With r2SCAN with HSE06 band edges, we obtain for a Zn substitutional on Si in orthorhombic Si2ON2 (Cmc2_1) (at the chemical-potential limit giving the lowest formation energy, Δμ(Zn) = -0.1 eV, Δμ(Si) = -1.69 eV (elemental references)) (remark: an unsure finite-size correction; not checked against measurements) a ΔE_f(q = -2) with the Fermi energy at the VBM of 9.49 eV and an E_form (E_F at midgap) of 2.87 eV.

Calculations on F in an interstitial position in bixbyite In2O3 (at the chemical-potential limit giving the lowest formation energy, Δμ(F) = -2.84 eV (elemental reference)) with r2SCAN with HSE06 band edges (remark: a lower state may be missing; not checked against measurements) yield a ΔE_f(q = +1) with the Fermi energy at the VBM of 2.76 eV, a ΔE_f(q = -1) with the Fermi energy at the VBM of 3.50 eV and an E_form (E_F at midgap) of 2.20 eV.

With HSE06 hybrid DFT, we obtain for a Zr substitutional on B in cubic BN (μ_i = μ_i(pure element) for every species) (remark: not converged with the cell's size; a hybrid suits this metal reservoir poorly; not checked against measurements) a ΔE_f(q = 0) with the Fermi energy at the VBM of 10.39 eV.

With r2SCAN with HSE06 band edges, we obtain for a Sn substitutional on Hf in polar orthorhombic HfO2 (Pca2_1) (at the chemical-potential limit giving the lowest formation energy, Δμ(Sn) = 0 eV, Δμ(Hf) = -5.74 eV (elemental references)) (remark: not checked against measurements) a ΔE_f(q = 0) with the Fermi energy at the VBM of 0.52 eV, a ΔE_f(q = -1) with the Fermi energy at the VBM of 5.13 eV, a ΔE_f(q = -2) with the Fermi energy at the VBM of 9.30 eV and an E_form (E_F at midgap) of 0.52 eV.

Calculations on a S substitutional on N in alpha-GaN (at the chemical-potential limit giving the lowest formation energy, Δμ(S) = -1.28 eV, Δμ(N) = -1.03 eV (elemental references)) with r2SCAN with HSE06 band edges + a hydrogenic model with r2SCAN's band mass (remark: not converged with the cell's size; not checked against measurements) yield a ΔE_f(q = 0) with the Fermi energy at the VBM of 2.42 eV.

With r2SCAN with HSE06 band edges, we obtain for interstitial H in C (Fd-3m) (in the growth that favours it most, with chemical potentials relative to the elements of -0.71 eV for H) (remark: not checked against measurements) a ΔE_f(q = +1) with the Fermi energy at the VBM of 4.14 eV, a ΔE_f(q = 0) with the Fermi energy at the VBM of 5.66 eV, a ΔE_f(q = -1) with the Fermi energy at the VBM of 9.60 eV and an E_form (E_F at midgap) of 5.66 eV.

Calculations on an Y substitutional on C in 3C-SiC (at the chemical-potential limit giving the lowest formation energy, Δμ(Y) = -1.62 eV, Δμ(C) = -0.4 eV (elemental references)) with r2SCAN with HSE06 band edges (remark: not converged with the cell's size; an unsure finite-size correction; not checked against measurements) yield a ΔE_f(q = +4) with the Fermi energy at the VBM of 6.48 eV and a ΔE_f(q = +3) with the Fermi energy at the VBM of 6.84 eV.

With r2SCAN with HSE06 band edges, we obtain for Be on Ga's site in zinc-blende GaAs (F-43m) (in the growth that favours it most, with chemical potentials relative to the elements of -0.1 eV for Be and -0.6 eV for Ga) (remark: not checked against measurements) a ΔE_f(q = -1) with the Fermi energy at the VBM of 0.49 eV and an E_form (E_F at midgap) of -0.19 eV.

With r2SCAN+rVV10 with HSE06 band edges, we obtain for a Ru substitutional on Hf in 1T-HfS2 (at the chemical-potential limit giving the lowest formation energy, Δμ(Ru) = -1.91 eV, Δμ(Hf) = -5.1 eV (elemental references)) (remark: not checked against measurements) a ΔE_f(q = +1) with the Fermi energy at the VBM of 1.74 eV, a ΔE_f(q = 0) with the Fermi energy at the VBM of 2.05 eV, a ΔE_f(q = -1) with the Fermi energy at the VBM of 2.74 eV, a ΔE_f(q = -2) with the Fermi energy at the VBM of 3.91 eV and an E_form (E_F at midgap) of 1.81 eV.

Calculations on an Ag substitutional on Zn in cubic ZnTe (at the chemical-potential limit giving the lowest formation energy, Δμ(Ag) = -0.12 eV, Δμ(Zn) = -1.07 eV (elemental references)) with r2SCAN+rVV10 with HSE06 band edges (remark: not checked against measurements) yield a ΔE_f(q = 0) with the Fermi energy at the VBM of 0.90 eV, a ΔE_f(q = -1) with the Fermi energy at the VBM of 1.11 eV and an E_form (E_F at midgap) of -0.05 eV.

With r2SCAN+rVV10 with HSE06 band edges, we obtain for a S substitutional on Se in 3R-InSe (Wyckoff site 3a, coordination number 3 with In ligands, mean distance 2.65 Å, optimal growth conditions for this dopant, elemental-referenced chemical potentials -1.41 eV (S) and -1.31 eV (Se)) (remark: not checked against measurements) a ΔE_f(q = 0) with the Fermi energy at the VBM of 0.05 eV and an E_form (E_F at midgap) of 0.05 eV.

With r2SCAN with HSE06 band edges, we obtain for a Si substitutional on Ba in tetragonal BaTiO3 (at the chemical-potential limit giving the lowest formation energy, Δμ(Si) = -0.41 eV, Δμ(Ba) = -2.16 eV (elemental references)) (remark: the perfect host is probably unstable at 0 K; not checked against measurements) a ΔE_f(q = +2) with the Fermi energy at the VBM of -2.96 eV, a ΔE_f(q = +1) with the Fermi energy at the VBM of -0.18 eV, a ΔE_f(q = 0) with the Fermi energy at the VBM of 3.07 eV and an E_form (E_F at midgap) of 0.35 eV.